Calculated properties

compound  symmetry  method  remark  energy of mixing ΔE_mix (reference states: CsCuClBr and CsCuClI, both in space group Cmcm) [meV atom⁻¹]
Cs2Cu2Cl2IBr  Amm2, No. 38  DFT-HSE06  doubtful: it includes the strain energy of another functional's geometry  4.304